Simulation summary

According to PBEsol, ordered AlAs<sub>0.8</sub>Sb<sub>0.2</sub> (No. 82) has a heat of formation of -0.36 eV atom⁻¹.
At the HSEsol level, CdPbS<sub>2</sub> (No. 123) shows an atomic volume of 22.7 Å^3/atom.
According to PET-MAD-S 1.6 (machine-learned potential), In6AlSb7 (I-4m2) has an atomic volume of 34.1 Å^3/atom.
According to MS-PBEl, NbW<sub>3</sub>Si<sub>8</sub> (No. 47) has an atomic volume of 13.7 Å^3/atom.